Calculated properties

DFT (PBE) gives wurtzite boron nitride a directionally averaged hole effective mass (harmonic mean) of 0.694 mₑ.

DFT (r2SCAN) predicts that HfSiC₂ [P6₃mc] has a directionally averaged hole effective mass (harmonic mean) of 0.409 mₑ.

DFT (PBEsol) gives NaLiTa2O6 [Cmmm] (remark: doubtful) a directionally averaged hole effective mass (harmonic mean) of 1.669 mₑ.

DFT (LDA) gives GeSi2O6 [C222] (-0.5% uniaxial strain along [001]) (remark: doubtful) a directionally averaged hole effective mass (harmonic mean) of 2.669 mₑ.